{"compound": "Zn7S4Se3", "space_group": "R3m", "system": "+2.4% biaxial strain in the (0001) plane", "method": "Stillinger-Weber (force field)", "elastic strain energy [meV/atom]": 9.913, "mean in-plane stress σ_∥ (positive = tensile) [GPa]": 3.117}